{"compound": "Sn2AsSe", "space_group": "R-3m", "system": "on the lattice of Sn2AsTe", "method": "HISS", "theoretical energy band gap [eV]": 0.00}